Formula & Symmetry & Case & Functional & Remark & Result \\
\hline
α-cristobalite SiO$_2$(101) slab bearing 4.9 single silanols (≡Si-OH) per square nanometer of surface & - & band of the Si-O stretch of OH bonded to In and Si (mixed with the motion of the slab's own bonds; one mode per cell) at the reacting site after the step O-H* + InMe3 → O-InMe2* + CH4, 1.6 nm² cell & DFT (PBEsol) & such values missed their lab check in r2SCAN+rVV10; the product may have lower forms & harmonic normal-mode frequency 844 cm-1 \\
otherwise H-covered Si(110) & - & band of the Ge-Cl stretch of Cl bonded to Ge (mixed with the motion of the slab's own bonds; one mode per cell) at the reacting site after the step SiH2Cl2(g) → SiH2Cl* + Cl* (at two bonded surface atoms (bare Ge and bare Ge)), 1.3 nm² cell & DFT (PBEsol) & the product may have lower forms; less sure, as it couples to atoms that were held & harmonic normal-mode frequency 359 cm-1 \\
β-trisilicon tetranitride & P6$_3$/m, hexagonal & C-P pair (C$_{Si}$–P$_{Si}$), charge -1, C1 symmetry, local vibrational mode: the 3rd highest of 5, in a phonon gap & PBEsol at r2SCAN's lattice & its lab check passed, but had no case like this & mode frequency (harmonic) 815 cm-1 \\
alpha-aluminum(III) oxide & R$\bar{3}$c, rhombohedral & C-C pair (C$_{Al}$–C$_{Al}$), charge +2, Ci symmetry, local vibrational mode: the 5th highest of 6, mostly of atoms other than the defect's C and C & r2SCAN meta-GGA & its lab check passed, but had no case like this & mode frequency (harmonic) 1043 cm-1; harmonic wavenumber for ¹²C → ¹³C isotopic substitution at both C sites of the defect 1042 cm-1 \\
4H-SiC & P63mc & O on C's site next to interstitial O, 4H polytype, charge +2, Cs symmetry, local vibrational mode: the highest of 2, an asymmetric C-O-Si stretch & r2SCAN meta-GGA & - & mode frequency (harmonic) 1153 cm-1; harmonic frequency with ¹⁸O replacing ¹⁶O at both O sites of the defect 1108 cm-1 \\
monoclinic hafnium(IV) oxide & P2$_1$/c, monoclinic & Si-Ti pair (Si$_{Hf}$–Ti$_{Hf}$), charge 0, C1 symmetry, local vibrational mode: the highest of 2, mainly a stretch of O-Si & HSE06 at r2SCAN's lattice & its lab check passed, but had no case like this & mode frequency (harmonic) 930 cm-1 \\
wurtzite AlN & P63mc & interstitial H next to interstitial N, charge 0, C1 symmetry, local vibrational mode: the 3rd highest of 4, mainly a stretch of N-N & HSE06 at r2SCAN's lattice & - & mode frequency (harmonic) 1166 cm-1 \\
(110)-oriented germanium with hydrogen surface termination outside the reaction site & - & band of the Ge-S stretch of SH bonded to Ge (one mode per cell) at the reacting site after the step H2S(g) → SH* + H* (at two bonded surface atoms (bare Ge and bare Ge)), 1.4 nm² cell & DFT (PBEsol) & the product may have lower forms & harmonic normal-mode frequency 361 cm-1 \\